Computed values

CHCCO* → CHC* + CO* on Rh(100) was studied in optB88-vdW//rev-vdW-DF2 (remark: not checked against measurements), where its Δ_rE for separately adsorbed species equals -0.93 eV.
Within RPBE//r2SCAN+rVV10, the reaction OH* → O* + H* (decomposition of an adsorbed fragment; the group's H moves to a surface Si atom that is two bonds from its site, and its O atom bonds to a surface Ge atom that is bonded to its site) at the two atoms of one dimer (Si-OH and Si-H) on otherwise clean pseudomorphic Si0.5Ge0.5(001)-2×1 on Si (−2.0% in-plane strain) (2.36 nm² surface cell) (remark: not checked against measurements; one random arrangement of the alloy) is found to have an energy change of the reaction of 0.41 eV and a reaction energy for forming the product at the most favourable site found of -0.43 eV.
the dissociation of adsorbed H2O2 into 2 adsorbed OH on Ir(111) at a Cp precoverage of 1.9 nm⁻² (surface cell area 1.61 nm²) was studied in rev-vdW-DF2 (remark: not checked against measurements; the layer has a lower arrangement that the search missed), where its Δ_rE for separately adsorbed species equals -2.55 eV.
The etch step (*O)2SiCl2 + HCl(g) + H2O(g) → (*O)SiCl3 + *OH + H2O(g) (HCl breaking the Si-O back bond, with H2O as the proton's relay; once the site has reacted with 1 HCl) on (101) surface of α-cristobalite SiO2 with a single-silanol density of 4.9 nm⁻² (1.63 nm² surface cell) was studied in HSE06-D3(BJ)//r2SCAN+rVV10 (remark: not checked against measurements), where its energy of reaction for infinitely separated reactants and products equals 0.59 eV, its reaction energy from separated reactants to separated products at the most favorable site found equals -0.02 eV and its reaction energy ΔE_r (free reactants to adsorbed products, desorption excluded) equals 0.01 eV.